Calculated properties

Calculations on a 4-atom Pt cluster on monolayer 1T-PtSe2 (lowest heaped or upright form) with r²SCAN+rVV10 yield a shortest Pt-Pt distance in the cluster of 2.52 Å, a nearest-neighbor distance to a surface Se atom of 2.30 Å, a cluster net charge from Bader analysis of -0.21 e, a net Hirshfeld spin moment of the cluster of 1.7 μB and a cluster–support adhesion energy, E_adh (gas-phase cluster fixed in the adsorbed geometry as reference, positive for binding) of 5.34 eV.
With r²SCAN+rVV10, we obtain for Pt_5 cluster on monolayer MoTe2 (lowest in energy among the flat-lying isomers) a shortest Pt-Pt distance in the cluster of 2.61 Å, a nearest-neighbor distance to a surface Te atom of 2.52 Å, a cluster net charge from Bader analysis of -1.67 e, a net Hirshfeld spin moment of the cluster of 0.0 μB and a cluster–support adhesion energy, E_adh (gas-phase cluster fixed in the adsorbed geometry as reference, positive for binding) of 7.63 eV.
Calculations on a 6-atom Pt cluster on bare RuAl(110) (lowest heaped or upright form) with DFT-PBEsol yield a shortest Pt-Pt distance in the cluster of 2.60 Å, a nearest-neighbor distance to a surface Al atom of 2.34 Å, a cluster net charge from Bader analysis of -2.89 e, a net Hirshfeld spin moment of the cluster of 0.0 μB and a cluster–support adhesion energy, E_adh (gas-phase cluster fixed in the adsorbed geometry as reference, positive for binding) of 16.87 eV.